Calculated properties

Q: What does r2SCAN, from the optical spectrum give for HfTa₃C₂ [P-3m1, trigonal]?
A: The plasma frequency of the conduction electrons is 3.05 eV.

Task: estimate the r2SCAN, from the optical spectrum result for La₂IrAu [P2₁/m, monoclinic].
Answer: plasma frequency of the conduction electrons 3.85 eV

Task: estimate the r2SCAN+rVV10, from the optical spectrum result for Sc5SbTe5 [C2/m].
Answer: plasma frequency of the conduction electrons 3.13 eV

Q: What does r2SCAN+rVV10, from the optical spectrum give for Pt₂In₃ [P-3m1, trigonal] (wavelength: 633, thickness: 10)?
A: The plasma frequency of the conduction electrons is 5.45 eV.

Task: estimate the r2SCAN+rVV10, from the optical spectrum result for TiTc₂Sb [Fm-3m, cubic].
Answer: plasma frequency of the conduction electrons 4.29 eV

Q: What does r2SCAN, from the optical spectrum give for DyTh₃Pd₁₂ [P4/mmm, tetragonal]?
A: The plasma frequency of the conduction electrons is 3.43 eV.

Task: estimate the r2SCAN, from the optical spectrum result for FeCo5Al4 [P4/mmm].
Answer: plasma frequency of the conduction electrons 3.76 eV

Q: What does r2SCAN, from the optical spectrum give for Cu₇Zn₉ [Pm-3m, cubic] (wavelength: 633, thickness: 10)?
A: The plasma frequency of the conduction electrons is 9.43 eV.

Q: What does r2SCAN, from the optical spectrum give for TiAsTe [Immm, orthorhombic]?
A: The plasma frequency of the conduction electrons is 1.59 eV.

Task: estimate the r2SCAN, from the optical spectrum result for BaPdGe₂ [Cmcm, orthorhombic].
Answer: plasma frequency of the conduction electrons 4.33 eV

Task: estimate the r2SCAN+rVV10, from the optical spectrum result for Na₁₃Cd₂ [P-1, triclinic].
Answer: plasma frequency of the conduction electrons 4.11 eV

Q: What does r2SCAN, from the optical spectrum give for Tm₆Ni₂Si [Immm, orthorhombic]?
A: The plasma frequency of the conduction electrons is 1.85 eV.